DFT results

Within DFT-PBEsol, Ag2SiS3 (Cc) (-3% uniaxial strain along [010]) is found to have a strain energy Es of 3.726 meV per atom and a uniaxial tensile stress (negative in compression) of -1.859 GPa.